[r²SCAN] Ga₄BaO₇ (Pmn2₁), +0.5% biaxial strain in the (001) plane: average electron effective mass = 0.35 m_0
[LDA] AgGaS₂ (silver gallium disulfide) (P3m1), +3% uniaxial strain along [11-20] (remark: doubtful: the cells may differ in a second way, such as a distortion that only some of them made, so their differences needn't come from the stated change): average electron effective mass = 0.30 m_0
[rVV10] C₆H₈Br₂N₂Ni (P2/c), on the lattice of C6H8Cl2N2Ni: average electron effective mass = 1.66 m_0
[HSE06+D3(BJ)] C₃H₂₀N₄O₁₀ (Fmm2), at 3 GPa: average electron effective mass = 0.65 m_0